LAK gives In2GaBN4 in Pm a hole conductivity effective mass (directional harmonic mean) of 0.319 m_e.

DFT (LDA) gives In5Sc3N8 in P-4 (remark: doubtful) a hole conductivity effective mass (directional harmonic mean) of 2.507 m_e.

revPBE predicts that CdSnF6 in R-3 (remark: doubtful) has a hole conductivity effective mass (directional harmonic mean) of 3.617 m_e.

vdW-DF-C09 gives orthorhombic Ti2SnSiO8 in Pmmm, No. 47 a hole conductivity effective mass (directional harmonic mean) of 1.873 m_e.

PBE+D3(BJ) predicts that TiPtS4 in P2/m (remark: doubtful: the gap is so narrow that the bands may be inverted) has a hole conductivity effective mass (directional harmonic mean) of 0.410 m_e.

LDA (VWN) gives a sheet of InSe (+1% uniaxial strain along a shortest lattice vector) a hole conductivity effective mass (directional harmonic mean) of 0.661 m_e.

PBE+D3(BJ) predicts that cubic CsSnBr3 in Pm-3m has a hole conductivity effective mass (directional harmonic mean) of 0.050 m_e.

SCAN predicts that orthorhombic Al3InSb2As2 in Pmm2, No. 25 has a hole conductivity effective mass (directional harmonic mean) of 0.164 m_e.

AM05 gives rhombohedral ScAlO3 in R32, No. 155 a hole conductivity effective mass (directional harmonic mean) of 2.610 m_e.

DFT-PBE predicts that orthorhombic TiSiO4 in Pmma, No. 51 (remark: doubtful) has a hole conductivity effective mass (directional harmonic mean) of 1.340 m_e.

DFT-PBE predicts that trigonal ScInAl2N4 in P3m1, No. 156 has a hole conductivity effective mass (directional harmonic mean) of 0.599 m_e.

optB88-vdW gives tetragonal Ca2BiTaO6 in I4/m, No. 87 (under 2 GPa) a hole conductivity effective mass (directional harmonic mean) of 0.533 m_e.

DFT-PBEsol predicts that Sr3HfTi2O9 in P4/mmm (-1.2% uniaxial strain along [001]) (remark: doubtful) has a hole conductivity effective mass (directional harmonic mean) of 1.228 m_e.

DFT-PBE predicts that Pb2SnTiO6 in Pmm2 (+0.8% biaxial strain in the (001) plane) (remark: doubtful) has a hole conductivity effective mass (directional harmonic mean) of 0.684 m_e.

DFT-PBE gives cubic LaAlO3 in Pm-3m (+3% uniaxial strain along [110]) a hole conductivity effective mass (directional harmonic mean) of 0.937 m_e, a total energy per atom referenced to zero strain of 9.339 meV atom⁻¹ and a uniaxial stress (tension positive) of 9.077 GPa.

DFT-PBE predicts that tetragonal Ca2ZrTiO6 in P4/mmm, No. 123 (remark: doubtful) has a hole conductivity effective mass (directional harmonic mean) of 1.302 m_e.